First-principles data

compound & space group & case & method & remark & result \\
\hline
SrMg4Ga2 & Cmmm & (100) surface, 9.0 Å film & HSE06 & doubtful & mean density of states in a window of roughly ±0.2 eV centred on EF 0.386 states/eV per atom \\
KZrO3 & C2/m & - & PBEsol & - & mean electronic dielectric constant ε∞ 3.961; static refractive index n(0) averaged over directions 1.990 \\
YIr2O6 & No. 162 & - & r²SCAN+SOC & not the ground state & magnetization M 0.3 μB/atom \\
VMo (110) surface & No. 221 & film 8.6 angstroms in thickness & r²SCAN+rVV10 & - & WF 4.7 eV \\